Calculated properties

According to DFT-r2SCAN, CeYSb2 in R-3m, rhombohedral (remark: the magnetic order is undecided) has a magnetic moment of 0.00 μB per atom. According to DFT-HSE06, Mg6Ga2O9 in P-31m, trigonal has a magnetic moment of 0.00 μB per atom. At the r2SCAN+rVV10 level, Hg2Mo3I8 in P-1, triclinic shows a magnetic moment of 0.00 μB per atom. According to DFT-r2SCAN, NpZrC2 in R-3m, rhombohedral has a magnetic moment of 0.00 μB per atom. According to DFT-r2SCAN, Ba9Sr2Si4O19 in I4mm has a magnetic moment of 0.00 μB per atom. According to DFT-r2SCAN, CsTe4 in I4/mmm, tetragonal has a magnetic moment of 0.00 μB per atom. According to DFT-r2SCAN, Ba3AgCdS3F3 in Pmm2, orthorhombic has a magnetic moment of 0.00 μB per atom. According to r2SCAN+D4, Sb in P-3m1, trigonal has a magnetic moment of 0.00 μB per atom. According to DFT-HSE06, kyanite-type Al2GeO5 has a magnetic moment of 0.00 μB per atom. At the r2SCAN+rVV10 level, Cs2Ni33Ge15 in P-3m1, trigonal (remark: the magnetic order is undecided) shows a magnetic moment of 0.02 μB per atom. According to DFT-r2SCAN, NaSb3O8 in P2_1/c, monoclinic has a magnetic moment of 0.00 μB per atom. According to DFT-r2SCAN, Sr2HfO4 in Pbam, orthorhombic has a magnetic moment of 0.00 μB per atom. According to HSE06+D3, scheelite-type NH4IO4 has a magnetic moment of 0.00 μB per atom. According to DFT-HSE06, MgBeTe2 in I-42d has a magnetic moment of 0.00 μB per atom. According to DFT-HSE06, La4PdO7 in C2/m, monoclinic has a magnetic moment of 0.00 μB per atom. According to DFT-r2SCAN, Mg4TiN4 in Cmcm, orthorhombic has a magnetic moment of 0.00 μB per atom. At the DFT-r2SCAN level, BeAl2SiAs4 in Pc, monoclinic shows a magnetic moment of 0.00 μB per atom. At the DFT-r2SCAN level, Co5Ir in P-3m1, trigonal shows a magnetic moment of 0.00 μB per atom. According to DFT-HSE06, Ca6La14Sn7GeO42 in R3, rhombohedral has a magnetic moment of 0.00 μB per atom. At the DFT-r2SCAN level, Sc8HfB12N2F in P-3m1, trigonal shows a magnetic moment of 0.00 μB per atom. At the DFT-r2SCAN level, La3GaN in Cmcm, orthorhombic (remark: the magnetic order is undecided) shows a magnetic moment of 0.17 μB per atom. At the DFT-r2SCAN level, Ta4Os in I4/m shows a magnetic moment of 0.00 μB per atom. According to DFT-r2SCAN, BaSrScO3Cl in P-42_1m, tetragonal has a magnetic moment of 0.00 μB per atom. At the r2SCAN+rVV10 level, Zn2ReAs3O13 in P-3, trigonal shows a magnetic moment of 0.00 μB per atom. According to DFT-r2SCAN, NaReO3 in P21/m has a magnetic moment of 0.00 μB per atom. At the DFT-r2SCAN level, ZrSb2 in Pnma shows a magnetic moment of 0.00 μB per atom. At the DFT-HSE06 level, Be2Ga5P5Se2 in R3m, rhombohedral shows a magnetic moment of 0.00 μB per atom. According to DFT-r2SCAN, RuRh in C2/m, monoclinic has a magnetic moment of 0.00 μB per atom. According to r2SCAN+rVV10, Hg8ZnTe9 in C2, monoclinic has a magnetic moment of 0.00 μB per atom. At the DFT-r2SCAN level, LiNi3O6 in C2/m, monoclinic (remark: the magnetic order is undecided) shows a magnetic moment of 0.00 μB per atom. At the r2SCAN+rVV10 level, HgRh2Se4 in Fd-3m, cubic shows a magnetic moment of 0.00 μB per atom. According to DFT-r2SCAN, Ta5Zn in Cmmm, orthorhombic has a magnetic moment of 0.00 μB per atom.